Calculated properties

When the point defect S(C) in 4H-carborundum (in its lowest form at each charge) is calculated with HSE06 (remark: not checked against measurements), the change in defect formation energy at -1.5% volumetric strain under hydrostatic deformation, charge state 0 is 243 meV, the change in defect formation energy at +1.5% volumetric strain under hydrostatic deformation, charge state 0 is -239 meV, the formation energy at -2% (001) biaxial strain relative to the unstrained crystal, q = 0 is 604 meV, the formation energy at +2% (001) biaxial strain relative to the unstrained crystal, q = 0 is -650 meV, the ΔE_form (-1% strain, uniaxial stress ∥ [100], q = 0, most stable orientation) is 92 meV and the ΔE_form (+1% strain, uniaxial stress ∥ [100], q = 0, most stable orientation) is -146 meV.
When the point defect Al(Si) in diamond cubic elemental silicon (in its lowest form at each charge) is calculated with HSE06, the shift of the defect formation energy on -1.5% hydrostatic volume change, q = -1, Fermi level pinned at the valence band maximum is 50 meV, the shift of the defect formation energy on +1.5% hydrostatic volume change, q = -1, Fermi level pinned at the valence band maximum is -50 meV, the change in defect formation energy at -2% biaxial strain in the (001) plane for charge state -1, with the Fermi level at the VBM is -17 meV, the change in defect formation energy at +2% biaxial strain in the (001) plane for charge state -1, with the Fermi level at the VBM is -257 meV, the formation energy change ΔE_form at the VBM for defect charge -1 (uniaxial stress ∥ [110], -1% strain) is -55 meV and the formation energy change ΔE_form at the VBM for defect charge -1 (uniaxial stress ∥ [110], +1% strain) is -60 meV.